{"compound": "reactant complex of the gas-phase ligand exchange Co(acac)2 + AlH(CH3)2 → CoH(acac) + Al(acac)(CH3)2", "system": "quartet; acac: acetylacetonate", "method": "ωB97X-D3(BJ)", "Co–O distance (bond broken in the reaction) [angstrom]": 1.98, "cobalt-oxygen bond order from Mayer analysis for the bond that the reaction breaks": 0.79, "Al–H distance (bond broken in the reaction) [angstrom]": 1.61, "aluminum-hydrogen bond order from Mayer analysis for the bond that the reaction breaks": 0.94, "r(Co–H) for the bond made in the reaction [angstrom]": 4.38, "Mayer bond index of the Co-H bond that the reaction creates": 0.00}